Simulation summary

Compound; Symmetry; expt.; Method; Remark; Calculated energy gap [eV]
2H-GaCuO2; P6_3/mmc; GaCuO2 (delafossite): optical gap = 3.6 eV (direct absorption edge); an optimally tuned hybrid with spin-orbit coupling; -; 3.0
ordered CuGa0.5Al0.5Se2; I-4; CuGa0.5Al0.5Se2 (alloy): band gap = 2.21 eV (single crystal, 10 K, from A exciton series, wavelength-modulated reflectivity); HSE06; -; 1.8
Pb2GeO4; P4_2/mbc; -; r2SCAN+rVV10; -; 2.4
Al2FeZr6; P-62m; -; r2SCAN; -; 0.0
CaSn4Te5; I4/mmm; -; optB86b-vdW; -; 0.3
double perovskite MoZnBa2O6; -; -; HSE06; -; 3.6
BeHgS2; I-42d; -; HSE06; -; 2.5
NdCrO4; I41/amd; -; HSE06; 4f levels left out; 1.9
YSrSi4N7; P6_3mc; -; HSE06; -; 4.2
Bi2OSe2; P4/nmm; -; HSE06+D3; -; 1.0
ordered CdGe0.5Si0.5As2; I-4; -; HSE06; -; 0.9
MgC20N2F28; P-1; -; DD-RSH-CAM; -; 7.8